First-principles data

According to HSE06, hexagonal As1 Sb1 Y2 (space group P63/mmc, hexagonal) has a theoretical electronic band gap E_g with SOC included of 0.00 eV.

According to r²SCAN, monoclinic As4 Hf2 Ni1 Pd3 Zr1 (space group Pm, monoclinic) has a theoretical electronic band gap E_g with SOC included of 0.00 eV.

According to r²SCAN, orthorhombic Hf1 P1 Se1 (space group Immm, orthorhombic) has a theoretical electronic band gap E_g with SOC included of 0.00 eV.

At the r²SCAN level, tetragonal Mg1 Nb1 Pt6 (space group P4/mmm, tetragonal) shows a theoretical electronic band gap E_g with SOC included of 0.00 eV.

At the r²SCAN level, orthorhombic Fe1 Ni4 Pt3 (space group Immm, orthorhombic) shows a theoretical electronic band gap E_g with SOC included of 0.00 eV.

At the r²SCAN level, hexagonal Ag1 Au5 (space group P-62m, hexagonal) shows a theoretical electronic band gap E_g with SOC included of 0.00 eV.

At the HSE06 level, hexagonal Hf4 N2 S1 Zn1 (space group P-6m2, hexagonal) shows a theoretical electronic band gap E_g with SOC included of 0.00 eV.

At the HSE06 level, tetragonal Au1 La1 N1 (space group P4/nmm, tetragonal) shows a theoretical electronic band gap E_g with SOC included of 0.00 eV.

At the r²SCAN level, hexagonal Ga1 Hf1 Ni1 (space group P-62m, hexagonal) shows a theoretical electronic band gap E_g with SOC included of 0.00 eV.

According to r2SCAN+rVV10, orthorhombic Ag1 Pt1 Se4 (space group Imma, orthorhombic) has a theoretical electronic band gap E_g with SOC included of 0.00 eV.

At the HSE06 level, triclinic Hf3 O12 Sn1 Sr4 (space group P-1, triclinic) shows a theoretical electronic band gap E_g with SOC included of 5.93 eV.

At the r2SCAN+U+rVV10 level, rhombohedral I8 K3 Mn2 (space group R-3m, rhombohedral) shows a theoretical electronic band gap E_g with SOC included of 0.00 eV.